fluorine substituting for oxygen in amorphous InGaZnO<sub>4</sub> generated with a cooling rate of 3 K/ps, O site with Zn–O = 1.97 Å and In–O = 2.10, 2.27, 2.45 Å before defect formation by HISS (remark: a learned potential made the glass; not checked against measurements; one site in one model) → reaction energy of filling the O vacancy (negative if favourable) (from ½F2, charge 0 when empty and +1 when filled, Fermi level at the conduction band minimum) -4.83 eV, reaction energy of filling the O vacancy (negative if favourable) (from ½F2, charge +2 when empty and +1 when filled, Fermi level at the conduction band minimum) -5.32 eV